Relaxed structures from a DFT study of a Ga vacancy near the interface of pseudomorphic Al0.5Ga0.5N on GaN(0001)

They can include metastable forms and reference structures, such as a clean host or a free molecule. Learned potentials proposed many of the starting structures, and made any amorphous part.

A periodic cell (Al40Ga119N160, charge +1, net moment 4 μB), relaxed in r2SCAN:
319
Lattice="12.7344 0 0 0 11.0283 0 0 0 25.6158" pbc="T T T"
N 3.181 1.837 0.683
N 6.371 1.838 0.721
N 9.548 1.838 0.681
N 12.732 1.838 0.721
N 1.588 4.596 0.683
N 4.777 4.598 0.729
N 7.959 4.596 0.679
N 11.141 4.598 0.724
N 3.185 7.358 0.722
N 6.367 7.353 0.679
N 9.552 7.353 0.727
N 12.729 7.353 0.679
N 1.592 10.109 0.724
N 4.774 10.107 0.679
N 7.961 10.111 0.727
N 11.139 10.108 0.681
Ga 1.59 0.92 1.332
Ga 4.775 0.914 1.32
Ga 7.965 0.921 1.342
Ga 11.134 0.915 1.33
Ga 3.177 3.674 1.313
Ga 6.378 3.677 1.332
Ga 9.545 3.673 1.33
Ga 12.732 3.677 1.332
Ga 1.585 6.438 1.32
Ga 4.78 6.444 1.333
Ga 7.954 6.431 1.331
Ga 11.146 6.437 1.343
Ga 3.188 9.196 1.342
Ga 6.363 9.188 1.33
Ga 9.555 9.193 1.344
Ga 12.726 9.188 1.33
N 1.586 0.92 3.291
N 4.779 0.918 3.284
N 7.961 0.919 3.302
N 11.139 0.917 3.295
N 3.181 3.676 3.303
N 6.373 3.673 3.291
N 9.548 3.674 3.294
N 12.731 3.673 3.291
N 1.591 6.441 3.284
N 4.774 6.443 3.291
N 7.955 6.431 3.296
N 11.145 6.433 3.303
N 3.184 9.196 3.304
N 6.365 9.19 3.295
N 9.552 9.19 3.303
N 12.731 9.19 3.294
Ga 3.184 1.836 3.887
Ga 6.369 1.837 3.92
Ga 9.551 1.838 3.928
Ga 12.729 1.836 3.92
Ga 1.588 4.599 3.886
Ga 4.777 4.598 3.882
Ga 7.96 4.595 3.926
Ga 11.14 4.594 3.922
Ga -0.001 7.355 3.926
Ga 3.182 7.357 3.92
Ga 6.368 7.355 3.926
Ga 9.549 7.351 3.926
Ga 1.587 10.11 3.922
Ga 4.778 10.111 3.926
Ga 7.959 10.108 3.925
Ga 11.14 10.109 3.928
N 3.183 1.601 5.814
N 1.384 4.716 5.813
N 4.98 4.716 5.811
N 6.375 1.834 5.888
N 9.55 1.837 5.89
N 12.723 1.833 5.888
N 7.967 4.596 5.889
N 11.133 4.596 5.886
N 3.182 7.365 5.888
N 6.373 7.359 5.889
N 9.549 7.35 5.889
N 12.727 7.36 5.889
N 1.584 10.104 5.888
N 4.781 10.104 5.89
N 7.961 10.108 5.887
N 11.137 10.108 5.889
Ga 1.544 0.905 6.548
Ga 4.821 0.905 6.548
Ga 7.969 0.911 6.528
Ga 11.13 0.912 6.528
Ga 6.403 3.646 6.548
Ga 12.695 3.645 6.548
Ga 9.55 3.669 6.529
Ga 7.961 6.433 6.526
Ga 11.137 6.433 6.526
Ga 1.597 6.484 6.548
Ga 4.766 6.483 6.548
Ga 3.182 9.205 6.528
Ga 6.378 9.194 6.529
Ga 9.549 9.186 6.526
Ga 12.721 9.195 6.529
N 1.581 0.914 8.491
N 4.783 0.915 8.488
N 7.957 0.919 8.485
N 11.141 0.919 8.483
N 6.373 3.671 8.49
N 9.549 3.673 8.482
N 12.724 3.671 8.49
N 1.59 6.445 8.488
N 4.774 6.444 8.49
N 7.958 6.432 8.481
N 11.14 6.432 8.483
N 3.182 9.192 8.485
N 6.369 9.192 8.482
N 9.549 9.19 8.483
N 12.729 9.192 8.482
N 3.182 3.677 8.736
Ga 3.183 1.787 9.129
Ga 6.372 1.834 9.139
Ga 9.55 1.837 9.125
Ga 12.724 1.834 9.139
Ga 1.546 4.622 9.129
Ga 4.818 4.621 9.132
Ga 7.969 4.599 9.126
Ga 11.129 4.598 9.129
Ga 3.181 7.358 9.138
Ga 6.378 7.36 9.126
Ga 9.548 7.353 9.123
Ga 12.723 7.36 9.126
Ga 1.585 10.099 9.13
Ga 4.78 10.1 9.127
Ga 7.96 10.109 9.126
Ga 11.138 10.111 9.124
N 3.184 1.831 11.082
N 6.364 1.836 11.086
N 9.551 1.84 11.075
N 12.729 1.836 11.086
N 1.585 4.601 11.082
N 4.779 4.598 11.088
N 7.961 4.596 11.075
N 11.137 4.594 11.08
N -0.001 7.354 11.074
N 3.18 7.353 11.085
N 6.369 7.354 11.075
N 9.547 7.351 11.078
N 1.587 10.107 11.081
N 4.777 10.109 11.075
N 7.956 10.108 11.08
N 11.142 10.111 11.074
Ga 1.586 0.916 11.72
Ga 4.777 0.914 11.73
Ga 7.962 0.918 11.716
Ga 11.136 0.916 11.727
Ga 3.18 3.676 11.721
Ga 6.374 3.675 11.72
Ga 9.547 3.674 11.726
Ga 12.727 3.675 11.719
Ga 1.586 6.439 11.73
Ga 4.777 6.441 11.719
Ga 7.957 6.433 11.725
Ga 11.14 6.435 11.714
Ga 3.183 9.194 11.718
Ga 6.367 9.19 11.726
Ga 9.55 9.19 11.713
Ga 12.728 9.19 11.726
N 1.622 0.937 13.665
N 4.744 0.901 13.688
N 7.99 0.938 13.663
N 11.11 0.901 13.687
N 0.029 3.695 13.664
N 3.151 3.659 13.681
N 6.398 3.695 13.665
N 9.518 3.659 13.686
N 1.559 6.416 13.688
N 7.927 6.416 13.685
N 4.806 6.453 13.664
N 11.173 6.452 13.662
N 3.214 9.21 13.664
N 6.335 9.172 13.686
N 9.581 9.209 13.661
N 12.702 9.172 13.686
Al 3.183 1.839 14.272
Ga 6.369 1.839 14.286
Al 9.55 1.839 14.273
Ga 12.733 1.839 14.286
Al 1.591 4.596 14.272
Ga 4.775 4.596 14.285
Al 7.959 4.596 14.273
Ga 11.141 4.597 14.286
Ga 3.184 7.354 14.287
Al 6.368 7.353 14.273
Ga 9.551 7.354 14.284
Al 12.732 7.353 14.273
Ga 1.591 10.109 14.287
Al 4.775 10.109 14.274
Ga 7.96 10.11 14.285
Al 11.141 10.109 14.273
N 3.15 1.82 16.163
N 9.517 1.819 16.165
N 0.029 1.856 16.24
N 6.396 1.856 16.24
N 1.558 4.576 16.163
N 4.803 4.613 16.239
N 7.925 4.577 16.164
N 11.171 4.613 16.239
N 6.333 7.333 16.164
N 12.7 7.333 16.164
N 3.212 7.37 16.24
N 9.579 7.37 16.239
N 1.62 10.127 16.24
N 4.741 10.091 16.165
N 7.987 10.127 16.239
N 11.108 10.091 16.164
Al 1.595 0.923 16.807
Ga 4.766 0.915 16.812
Al 7.963 0.922 16.807
Ga 11.133 0.915 16.811
Al 0.003 3.68 16.807
Ga 3.174 3.672 16.812
Al 6.371 3.68 16.807
Ga 9.542 3.672 16.812
Ga 1.582 6.429 16.812
Al 4.779 6.436 16.807
Ga 7.95 6.429 16.812
Al 11.146 6.437 16.807
Al 3.187 9.194 16.808
Ga 6.358 9.186 16.812
Al 9.554 9.193 16.806
Ga 12.725 9.186 16.812
N 1.626 0.94 18.698
N 7.993 0.94 18.698
N 0.034 3.697 18.698
N 6.401 3.697 18.698
N 4.809 6.454 18.698
N 11.176 6.454 18.698
N 3.217 9.211 18.699
N 9.585 9.211 18.698
N 4.742 0.901 18.768
N 11.11 0.901 18.768
N 3.151 3.658 18.769
N 9.518 3.658 18.768
N 1.559 6.415 18.768
N 7.926 6.415 18.768
N 6.334 9.172 18.768
N 12.701 9.172 18.768
Ga 0.006 1.843 19.338
Al 3.178 1.836 19.337
Ga 6.374 1.843 19.338
Al 9.545 1.836 19.336
Al 1.586 4.593 19.337
Ga 4.782 4.6 19.338
Al 7.954 4.593 19.337
Ga 11.149 4.6 19.338
Ga 3.19 7.357 19.338
Al 6.362 7.35 19.337
Ga 9.557 7.357 19.338
Al 12.729 7.35 19.337
Ga 1.598 10.114 19.338
Al 4.77 10.107 19.337
Ga 7.966 10.114 19.338
Al 11.137 10.107 19.337
N 3.147 1.818 21.23
N 9.514 1.818 21.228
N 1.556 4.575 21.23
N 7.923 4.575 21.229
N 6.331 7.332 21.229
N 12.698 7.332 21.229
N 4.739 10.089 21.228
N 11.106 10.089 21.228
N 0.03 1.857 21.299
N 6.397 1.857 21.299
N 4.806 4.614 21.3
N 11.173 4.614 21.299
N 3.214 7.371 21.299
N 9.581 7.371 21.298
N 1.622 10.128 21.298
N 7.99 10.128 21.298
Al 1.595 0.922 21.865
Ga 4.766 0.914 21.864
Al 7.963 0.922 21.865
Ga 11.132 0.914 21.863
Al 0.003 3.68 21.866
Ga 3.174 3.672 21.864
Al 6.371 3.68 21.866
Ga 9.541 3.671 21.864
Ga 1.582 6.429 21.864
Al 4.779 6.437 21.866
Ga 7.95 6.429 21.864
Al 11.146 6.437 21.865
Al 3.187 9.194 21.864
Ga 6.358 9.186 21.864
Al 9.554 9.193 21.866
Ga 12.724 9.186 21.864
N 1.627 0.94 23.762
N 4.74 0.9 23.825
N 7.995 0.94 23.761
N 11.107 0.899 23.824
N 0.035 3.698 23.762
N 3.148 3.657 23.827
N 6.403 3.698 23.762
N 9.516 3.656 23.824
N 1.556 6.414 23.826
N 7.925 6.414 23.824
N 4.811 6.455 23.763
N 11.177 6.455 23.761
N 3.219 9.213 23.76
N 6.333 9.171 23.824
N 9.586 9.211 23.762
N 12.699 9.171 23.824
Ga 0.002 1.841 24.382
Al 3.18 1.836 24.393
Ga 6.373 1.841 24.382
Al 9.547 1.837 24.395
Al 1.587 4.595 24.393
Ga 4.78 4.599 24.384
Al 7.957 4.595 24.393
Ga 11.145 4.599 24.384
Ga 3.188 7.357 24.382
Al 6.366 7.352 24.393
Ga 9.555 7.356 24.387
Al 12.729 7.352 24.393
Ga 1.595 10.111 24.384
Al 4.772 10.107 24.393
Ga 7.964 10.113 24.387
Al 11.138 10.108 24.395

A periodic cell (Al40Ga119N160, charge +4, net moment 1 μB), relaxed in r2SCAN:
319
Lattice="12.7344 0 0 0 11.0283 0 0 0 25.6158" pbc="T T T"
N 3.187 1.826 0.732
N 6.388 1.832 0.717
N 9.557 1.83 0.68
N 12.73 1.839 0.736
N 1.589 4.589 0.688
N 4.797 4.597 0.723
N 7.972 4.588 0.676
N 11.158 4.586 0.739
N 0.01 7.333 0.698
N 3.181 7.337 0.74
N 6.376 7.343 0.677
N 9.561 7.344 0.726
N 1.594 10.087 0.731
N 4.779 10.081 0.678
N 7.968 10.101 0.723
N 11.148 10.096 0.685
Ga 4.818 0.882 1.249
Ga 1.562 0.889 1.274
Ga 7.982 0.908 1.317
Ga 11.132 0.901 1.311
Ga 0.011 3.676 1.341
Ga 3.191 3.707 1.251
Ga 6.395 3.673 1.306
Ga 9.556 3.665 1.311
Ga 1.589 6.415 1.34
Ga 4.793 6.441 1.318
Ga 7.966 6.422 1.311
Ga 11.149 6.427 1.333
Ga 3.191 9.174 1.325
Ga 6.38 9.171 1.308
Ga 9.56 9.18 1.326
Ga 12.724 9.166 1.319
N 1.584 0.899 3.313
N 4.806 0.89 3.288
N 7.971 0.908 3.292
N 11.147 0.899 3.291
N 0.035 3.669 3.344
N 3.212 3.674 3.297
N 6.393 3.664 3.279
N 9.567 3.665 3.29
N 4.784 6.434 3.29
N 7.965 6.423 3.288
N 11.152 6.424 3.304
N 0.006 9.162 3.303
N 3.187 9.172 3.306
N 6.373 9.18 3.288
N 9.557 9.179 3.297
N 1.606 6.373 3.355
Ga 3.201 1.818 3.48
Ga 6.397 1.838 3.877
Ga 9.559 1.831 3.898
Ga 12.715 1.827 3.898
Ga 4.814 4.595 3.86
Ga 7.981 4.592 3.903
Ga 11.148 4.593 3.906
Ga 0.007 7.322 3.924
Ga 3.192 7.332 3.919
Ga 6.383 7.343 3.901
Ga 9.556 7.343 3.91
Ga 1.592 10.074 3.897
Ga 4.784 10.074 3.891
Ga 7.969 10.098 3.902
Ga 11.144 10.088 3.91
Ga 1.637 4.538 3.955
N 4.981 4.716 5.793
N 6.378 1.849 5.858
N 9.549 1.846 5.87
N 12.699 1.837 5.875
N 7.974 4.595 5.876
N 11.153 4.598 5.879
N 0.022 7.298 5.896
N 3.176 7.349 5.897
N 9.554 7.345 5.881
N 6.373 7.354 5.875
N 1.592 10.094 5.875
N 4.76 10.098 5.869
N 7.958 10.112 5.876
N 11.145 10.089 5.882
N 1.736 4.464 6.1
Ga 8.003 0.908 6.518
Ga 11.077 0.885 6.524
Ga 6.405 3.669 6.521
Ga 9.548 3.676 6.518
Ga 7.967 6.431 6.515
Ga 11.13 6.431 6.534
Ga 4.774 6.479 6.524
Ga 12.698 9.132 6.526
Ga 3.176 9.184 6.543
Ga 6.402 9.162 6.516
Ga 9.544 9.175 6.52
Ga 1.278 0.75 6.623
Ga 5.071 0.757 6.604
Ga 12.624 3.628 6.582
Ga 1.615 6.463 6.596
N 2.57 3.557 6.743
N 2.752 3.628 8.007
N 4.759 0.946 8.445
N 1.545 0.909 8.475
N 7.934 0.935 8.466
N 11.117 0.925 8.469
N 6.351 3.677 8.465
N 9.527 3.679 8.466
N 12.66 3.679 8.495
N 7.937 6.445 8.47
N 11.119 6.445 8.483
N 1.562 6.496 8.513
N 4.75 6.466 8.472
N 3.168 9.204 8.483
N 6.347 9.221 8.463
N 9.53 9.202 8.473
N 12.711 9.207 8.47
Ga 3.146 1.808 9.039
Ga 9.531 1.848 9.135
Ga 7.985 4.621 9.133
Ga 1.443 4.694 9.126
Ga 6.386 7.404 9.134
Ga 9.53 7.372 9.133
Ga 4.755 10.097 9.148
Ga 7.952 10.125 9.132
Ga 11.115 10.119 9.133
Ga 12.67 1.85 9.167
Ga 6.375 1.856 9.156
Ga 11.078 4.623 9.152
Ga 5.006 4.76 9.204
Ga 3.161 7.378 9.166
Ga 12.682 7.39 9.153
Ga 1.565 10.077 9.159
N 3.167 1.884 10.967
N 1.58 4.611 11.031
N 12.711 1.85 11.082
N 6.349 1.851 11.073
N 9.536 1.852 11.069
N 4.757 4.612 11.058
N 7.942 4.61 11.065
N 11.119 4.61 11.082
N 3.167 7.372 11.089
N 6.351 7.372 11.065
N 9.529 7.364 11.074
N 12.716 7.371 11.081
N 1.575 10.125 11.08
N 4.759 10.134 11.067
N 7.94 10.122 11.07
N 11.129 10.123 11.069
Ga 1.578 0.941 11.707
Ga 4.752 0.943 11.717
Ga 7.951 0.926 11.73
Ga 11.116 0.924 11.744
Ga 3.155 3.691 11.712
Ga 6.372 3.679 11.741
Ga 9.533 3.684 11.745
Ga 12.711 3.692 11.726
Ga 7.944 6.449 11.74
Ga 1.57 6.455 11.739
Ga 4.76 6.476 11.745
Ga 11.121 6.452 11.735
Ga 3.169 9.213 11.739
Ga 6.355 9.211 11.741
Ga 9.536 9.202 11.726
Ga 12.71 9.207 11.748
N 1.621 0.956 13.638
N 4.724 0.92 13.66
N 7.977 0.95 13.661
N 11.1 0.913 13.686
N 0.023 3.709 13.653
N 3.141 3.67 13.652
N 6.385 3.707 13.66
N 9.506 3.669 13.686
N 1.55 6.424 13.679
N 7.915 6.427 13.683
N 4.796 6.462 13.664
N 11.162 6.464 13.666
N 3.204 9.222 13.664
N 6.322 9.186 13.682
N 9.57 9.221 13.661
N 12.694 9.187 13.689
Ga 6.355 1.847 14.296
Al 9.539 1.849 14.287
Al 3.172 1.853 14.278
Ga 12.727 1.851 14.291
Al 1.581 4.606 14.28
Ga 4.763 4.606 14.297
Al 7.95 4.609 14.287
Ga 11.133 4.609 14.299
Ga 3.171 7.366 14.302
Al 6.359 7.366 14.287
Ga 9.541 7.366 14.3
Al 12.722 7.364 14.285
Ga 1.583 10.128 14.296
Al 4.763 10.125 14.28
Ga 7.951 10.121 14.3
Al 11.13 10.12 14.287
N 3.143 1.83 16.16
N 9.51 1.826 16.168
N 0.025 1.863 16.235
N 6.386 1.863 16.238
N 1.554 4.582 16.162
N 4.795 4.619 16.238
N 7.917 4.584 16.168
N 11.166 4.619 16.241
N 6.325 7.342 16.168
N 12.696 7.341 16.167
N 3.205 7.378 16.242
N 9.572 7.377 16.243
N 1.615 10.139 16.238
N 4.734 10.103 16.163
N 7.98 10.134 16.242
N 11.102 10.098 16.169
Al 1.59 0.931 16.817
Ga 4.758 0.923 16.823
Al 7.956 0.929 16.817
Ga 11.128 0.922 16.821
Al -0.001 3.686 16.815
Ga 3.167 3.678 16.825
Al 6.364 3.686 16.817
Ga 9.536 3.678 16.822
Ga 1.576 6.435 16.823
Al 4.773 6.444 16.817
Ga 7.943 6.436 16.823
Al 11.141 6.443 16.816
Al 3.181 9.204 16.816
Ga 6.35 9.195 16.822
Al 9.549 9.2 16.818
Ga 12.72 9.194 16.822
N 1.624 0.944 18.706
N 7.988 0.944 18.705
N 0.033 3.699 18.705
N 6.396 3.7 18.705
N 4.805 6.455 18.705
N 11.174 6.457 18.704
N 3.214 9.215 18.705
N 9.582 9.214 18.705
N 4.738 0.905 18.776
N 11.109 0.905 18.774
N 3.148 3.66 18.776
N 9.516 3.662 18.773
N 1.556 6.416 18.774
N 7.923 6.418 18.774
N 6.329 9.176 18.774
N 12.7 9.175 18.774
Ga 0.005 1.846 19.346
Al 3.175 1.838 19.348
Ga 6.37 1.845 19.344
Al 9.543 1.839 19.341
Al 1.584 4.595 19.345
Ga 4.779 4.603 19.346
Al 7.952 4.595 19.341
Ga 11.147 4.603 19.342
Ga 3.187 7.36 19.342
Al 6.359 7.352 19.341
Ga 9.556 7.359 19.343
Al 12.726 7.352 19.342
Ga 1.595 10.118 19.346
Al 4.766 10.11 19.344
Ga 7.963 10.116 19.341
Al 11.135 10.11 19.342
N 3.147 1.817 21.245
N 9.517 1.817 21.235
N 1.557 4.573 21.241
N 7.925 4.573 21.235
N 6.331 7.33 21.235
N 12.699 7.33 21.236
N 4.738 10.089 21.24
N 11.108 10.088 21.236
N 0.032 1.854 21.311
N 6.396 1.854 21.309
N 4.804 4.612 21.311
N 11.175 4.612 21.305
N 3.213 7.369 21.306
N 9.583 7.368 21.305
N 1.621 10.127 21.312
N 7.99 10.125 21.304
Al 1.595 0.92 21.872
Ga 4.766 0.912 21.865
Al 7.966 0.918 21.86
Ga 11.133 0.911 21.861
Al 0.003 3.678 21.865
Ga 3.174 3.67 21.867
Al 6.374 3.678 21.861
Ga 9.544 3.67 21.86
Ga 1.582 6.428 21.861
Al 4.779 6.437 21.863
Ga 7.952 6.427 21.859
Al 11.147 6.433 21.867
Al 3.186 9.189 21.865
Ga 6.361 9.183 21.858
Al 9.556 9.19 21.863
Ga 12.723 9.181 21.862
N 1.629 0.934 23.786
N 4.742 0.893 23.846
N 8.001 0.933 23.763
N 11.112 0.892 23.832
N 3.153 3.65 23.849
N 0.037 3.692 23.77
N 6.41 3.694 23.765
N 9.524 3.652 23.83
N 1.559 6.407 23.832
N 7.93 6.409 23.827
N 11.183 6.448 23.772
N 4.812 6.453 23.768
N 3.219 9.201 23.77
N 6.338 9.165 23.827
N 9.59 9.205 23.766
N 12.702 9.16 23.834
Al 3.184 1.83 24.391
Ga 6.385 1.837 24.358
Al 9.553 1.832 24.383
Ga 12.732 1.84 24.371
Al 1.586 4.592 24.381
Ga 4.792 4.599 24.362
Al 7.967 4.592 24.38
Ga 11.15 4.594 24.38
Al 0.001 7.341 24.394
Ga 3.186 7.344 24.378
Al 6.373 7.346 24.38
Ga 9.559 7.35 24.374
Ga 1.595 10.095 24.369
Al 4.778 10.091 24.376
Ga 7.969 10.105 24.37
Al 11.143 10.1 24.387

A periodic cell (Al40Ga119N160, charge +3), relaxed in r2SCAN:
319
Lattice="12.7344 0 0 0 11.0283 0 0 0 25.6158" pbc="T T T"
N 3.179 1.821 0.723
N 6.378 1.841 0.737
N 9.546 1.831 0.69
N 12.722 1.841 0.738
N 1.579 4.59 0.683
N 4.782 4.592 0.728
N 7.95 4.58 0.7
N 11.146 4.582 0.746
N -0.001 7.332 0.696
N 3.183 7.332 0.748
N 6.358 7.332 0.696
N 9.55 7.341 0.734
N 1.586 10.083 0.726
N 4.775 10.081 0.681
N 7.957 10.099 0.732
N 11.138 10.097 0.687
Ga 1.554 0.886 1.274
Ga 4.807 0.88 1.259
Ga 7.971 0.908 1.334
Ga 11.125 0.902 1.321
Ga 3.176 3.699 1.257
Ga 9.543 3.666 1.335
Ga 1.582 6.416 1.345
Ga 7.955 6.419 1.332
Ga 11.141 6.424 1.345
Ga 3.185 9.173 1.328
Ga 6.37 9.164 1.324
Ga 9.553 9.179 1.338
Ga 12.716 9.164 1.324
Ga 0.006 3.68 1.355
Ga 6.365 3.68 1.355
Ga 4.779 6.421 1.358
N 1.57 0.888 3.302
N 4.794 0.885 3.292
N 7.956 0.908 3.305
N 11.14 0.905 3.297
N 3.179 3.653 3.273
N 9.546 3.671 3.313
N 1.6 6.387 3.34
N 4.762 6.389 3.347
N 7.953 6.418 3.303
N 11.143 6.42 3.311
N 3.183 9.176 3.3
N 6.362 9.163 3.3
N 9.55 9.178 3.306
N 12.73 9.162 3.301
N 0.035 3.679 3.351
N 6.33 3.679 3.35
Ga 3.183 1.804 3.49
Ga 6.379 1.834 3.903
Ga 9.549 1.832 3.914
Ga 12.715 1.833 3.904
Ga 7.949 4.59 3.939
Ga 11.146 4.589 3.935
Ga -0.001 7.322 3.93
Ga 3.18 7.343 3.933
Ga 6.364 7.322 3.93
Ga 9.547 7.338 3.926
Ga 1.584 10.069 3.901
Ga 4.777 10.071 3.904
Ga 7.957 10.091 3.918
Ga 11.138 10.091 3.922
Ga 1.645 4.559 3.978
Ga 4.717 4.559 3.974
N 0 1.849 5.87
N 9.547 1.847 5.877
N 6.358 1.851 5.869
N 7.893 4.577 5.903
N 11.201 4.575 5.901
N 0.028 7.3 5.894
N 6.333 7.302 5.894
N 9.547 7.331 5.891
N 3.18 7.399 5.89
N 1.593 10.097 5.87
N 4.767 10.098 5.872
N 7.947 10.1 5.886
N 11.147 10.099 5.888
N 1.901 4.529 6.047
N 4.46 4.53 6.045
Ga 7.997 0.909 6.529
Ga 11.096 0.909 6.529
Ga 9.547 3.682 6.53
Ga 7.951 6.419 6.537
Ga 11.143 6.418 6.537
Ga 6.39 9.133 6.531
Ga 12.705 9.131 6.531
Ga 9.546 9.172 6.528
Ga 1.294 0.748 6.625
Ga 5.063 0.751 6.623
Ga 0.07 3.661 6.564
Ga 6.288 3.663 6.563
N 3.18 3.819 6.576
Ga 1.648 6.457 6.567
Ga 4.712 6.457 6.567
Ga 3.179 9.202 6.553
N 3.179 3.793 8.159
N 1.584 0.945 8.462
N 4.774 0.946 8.459
N 7.95 0.939 8.472
N 11.142 0.939 8.469
N 0.005 3.697 8.484
N 6.353 3.697 8.484
N 9.547 3.694 8.472
N 1.589 6.489 8.492
N 4.769 6.489 8.495
N 7.953 6.453 8.48
N 11.141 6.452 8.482
N 0.001 9.217 8.472
N 3.179 9.223 8.487
N 6.359 9.217 8.472
N 9.546 9.207 8.476
Ga 3.18 1.913 9.001
Ga 9.547 1.861 9.13
Ga 7.963 4.621 9.127
Ga 11.131 4.62 9.129
Ga 1.581 4.654 9.071
Ga 4.778 4.654 9.074
Ga 6.377 7.38 9.139
Ga 9.546 7.369 9.132
Ga 12.719 7.38 9.139
Ga 7.959 10.125 9.131
Ga 11.134 10.126 9.128
Ga 6.387 1.875 9.151
Ga 12.703 1.874 9.151
Ga 3.178 7.388 9.157
Ga 1.59 10.107 9.155
Ga 4.769 10.108 9.153
N 3.181 1.892 10.959
N 1.606 4.613 11.013
N 4.753 4.611 11.018
N 6.361 1.857 11.072
N 9.549 1.856 11.066
N 12.727 1.857 11.072
N 7.955 4.614 11.064
N 11.138 4.612 11.069
N 3.177 7.38 11.086
N 6.365 7.376 11.073
N 9.544 7.369 11.075
N 12.733 7.376 11.073
N 1.587 10.135 11.078
N 4.771 10.138 11.072
N 7.952 10.127 11.072
N 11.142 10.129 11.066
Ga 7.959 0.935 11.722
Ga 11.133 0.933 11.732
Ga 1.6 0.955 11.691
Ga 4.758 0.954 11.703
Ga 0.004 3.704 11.702
Ga 3.177 3.7 11.708
Ga 6.358 3.704 11.702
Ga 9.545 3.693 11.728
Ga 1.586 6.45 11.719
Ga 4.772 6.452 11.709
Ga 7.955 6.451 11.73
Ga 11.138 6.453 11.72
Ga 3.181 9.215 11.732
Ga 6.365 9.211 11.736
Ga 9.548 9.207 11.719
Ga 12.725 9.21 11.736
N 1.629 0.96 13.633
N 0.033 3.713 13.642
N 6.39 3.713 13.642
N 4.803 6.462 13.648
N 4.732 0.924 13.657
N 11.11 0.917 13.681
N 7.985 0.954 13.658
N 3.149 3.672 13.658
N 9.516 3.673 13.679
N 1.558 6.426 13.671
N 7.924 6.431 13.681
N 11.171 6.467 13.658
N 3.211 9.226 13.663
N 6.33 9.19 13.683
N 9.579 9.225 13.659
N 12.702 9.19 13.683
Ga 0.003 1.857 14.278
Al 3.18 1.857 14.27
Ga 6.361 1.857 14.279
Al 9.547 1.854 14.276
Al 1.589 4.609 14.27
Ga 4.772 4.61 14.284
Al 7.954 4.61 14.27
Ga 11.142 4.611 14.284
Ga 3.182 7.365 14.284
Al 6.363 7.366 14.273
Ga 9.549 7.368 14.289
Al 12.732 7.366 14.273
Ga 1.59 10.132 14.285
Al 4.771 10.13 14.271
Ga 7.957 10.125 14.291
Al 11.139 10.124 14.277
N 3.147 1.831 16.158
N 9.514 1.829 16.163
N 0.029 1.866 16.23
N 6.391 1.866 16.23
N 1.558 4.585 16.158
N 4.8 4.621 16.233
N 7.92 4.585 16.16
N 11.171 4.621 16.234
N 6.329 7.343 16.161
N 12.7 7.343 16.161
N 3.21 7.38 16.234
N 9.577 7.379 16.238
N 1.618 10.141 16.234
N 4.739 10.106 16.16
N 7.985 10.137 16.24
N 11.106 10.101 16.165
Al 1.594 0.934 16.809
Ga 4.763 0.926 16.815
Al 7.959 0.932 16.808
Ga 11.132 0.925 16.812
Al 0.003 3.688 16.807
Ga 3.172 3.681 16.816
Al 6.367 3.688 16.808
Ga 9.539 3.681 16.812
Ga 1.581 6.437 16.813
Al 4.776 6.445 16.808
Ga 7.946 6.438 16.812
Al 11.145 6.445 16.807
Al 3.185 9.205 16.806
Ga 6.354 9.196 16.813
Al 9.552 9.202 16.811
Ga 12.724 9.196 16.813
N 1.624 0.945 18.703
N 7.989 0.945 18.701
N 0.033 3.701 18.701
N 6.398 3.701 18.701
N 4.806 6.457 18.701
N 11.174 6.458 18.7
N 3.215 9.216 18.7
N 9.582 9.215 18.703
N 4.739 0.906 18.773
N 11.109 0.906 18.77
N 3.148 3.661 18.773
N 9.516 3.663 18.769
N 1.557 6.418 18.77
N 7.924 6.419 18.77
N 6.331 9.177 18.771
N 12.701 9.177 18.771
Ga 0.004 1.847 19.34
Al 3.176 1.839 19.343
Ga 6.371 1.847 19.34
Al 9.543 1.841 19.337
Al 1.584 4.596 19.34
Ga 4.779 4.604 19.34
Al 7.952 4.597 19.338
Ga 11.146 4.604 19.338
Ga 3.188 7.361 19.337
Al 6.36 7.353 19.337
Ga 9.555 7.36 19.339
Al 12.726 7.353 19.337
Ga 1.596 10.118 19.34
Al 4.768 10.111 19.34
Ga 7.963 10.118 19.338
Al 11.135 10.111 19.338
N 3.145 1.817 21.242
N 9.512 1.818 21.235
N 1.554 4.574 21.239
N 7.921 4.574 21.234
N 6.329 7.33 21.234
N 12.695 7.33 21.234
N 4.737 10.089 21.239
N 11.104 10.088 21.234
N 0.029 1.855 21.308
N 6.395 1.855 21.308
N 4.803 4.612 21.309
N 11.17 4.612 21.304
N 3.212 7.369 21.303
N 9.579 7.368 21.306
N 1.62 10.127 21.309
N 7.987 10.127 21.305
Al 1.592 0.92 21.87
Ga 4.765 0.913 21.866
Al 7.962 0.919 21.865
Ga 11.129 0.912 21.862
Ga 3.172 3.67 21.866
Al 6.371 3.678 21.864
Ga 9.539 3.671 21.865
Al 12.733 3.678 21.864
Ga 1.58 6.429 21.861
Al 4.777 6.436 21.864
Ga 7.948 6.426 21.865
Al 11.143 6.433 21.867
Al 3.185 9.188 21.864
Ga 6.359 9.181 21.861
Al 9.552 9.19 21.865
Ga 12.72 9.182 21.861
N 1.623 0.934 23.782
N 4.74 0.893 23.847
N 7.993 0.934 23.77
N 11.105 0.893 23.834
N 3.147 3.649 23.847
N 0.03 3.693 23.769
N 6.403 3.693 23.769
N 9.514 3.652 23.837
N 1.555 6.409 23.832
N 4.808 6.45 23.769
N 7.922 6.406 23.837
N 11.176 6.446 23.773
N 3.216 9.199 23.771
N 6.333 9.16 23.832
N 9.584 9.204 23.768
N 12.694 9.16 23.832
Al 3.179 1.828 24.392
Ga 6.378 1.841 24.375
Al 9.546 1.833 24.393
Ga 12.726 1.841 24.375
Al 1.579 4.593 24.383
Ga 4.786 4.597 24.371
Al 7.956 4.588 24.399
Ga 11.143 4.592 24.389
Ga 3.185 7.342 24.387
Al 6.363 7.341 24.396
Ga 9.552 7.348 24.383
Al 12.729 7.34 24.396
Ga 1.59 10.094 24.368
Al 4.774 10.091 24.381
Ga 7.962 10.104 24.38
Al 11.136 10.1 24.391
